- ZnBe2I4Br2 (space group Ibam): r2SCAN ⟨m*⟩(heavier carrier)/⟨m*⟩(lighter carrier) 1.01, mean effective mass m* of the heavier charge carrier 1.58 m0
- RuBe3 (space group P6_3/mmc): linear response in r²SCAN EPC constant λ 0.75
- TlPbI3 (space group Cmcm): r²SCAN, of the electrons alone, at long wavelengths n_max − n_min 0.135, refractive index 2.481
- TlCl (space group Pm-3m): optB86b-vdW ΔH_f -1.1 eV atom⁻¹; vs experimental value: formation enthalpy -204.9 kJ/mol (298 K)